Calculated properties

Calculations on ScInGaN3 (P3m1) (+1.5% uniaxial strain along [0001], other dimensions held) with HSE06 yield a calculated minimum direct band gap of 2.703 eV. With r2SCAN, we obtain for In2AlGaS4 (I-42m, no. 121) a calculated minimum direct band gap of 0.356 eV. With r²SCAN+rVV10, we obtain for CdHg2ZnS4 (Cm) a calculated minimum direct band gap of 0.678 eV. With HSE06, we obtain for InAlPAs (R3m, no. 160) (at 2 GPa) a calculated minimum direct band gap of 2.228 eV.